Computed values

formula; space group; system; functional; remark; result
low-density non-crystalline InGaZnO4 (mass density 4.75 g/cm³); -; Zn atom (bonded to 4 O at 1.93 to 1.99 Å), pristine, quenched model 4; HSE06 on r2SCAN geometries; "such values missed their lab check; a learned potential made the glass"; ⁶⁷Zn quadrupolar coupling constant C_Q -12.9 MHz
α-quartz silicon dioxide; P3221; Os dopant on a Si site, charge +1, spin 1/2, about C2 symmetry, nucleus: Si with 4 O at 1.59 to 1.67 Å, 3.18 Å from the atom with the most spin, mean of 2 alike; HSE; the isotropic part lacks core polarization; "A_iso(²⁹Si) -0.46 MHz; axial component b of the ²⁹Si hyperfine tensor (A∥ = a + 2b) -0.61 MHz"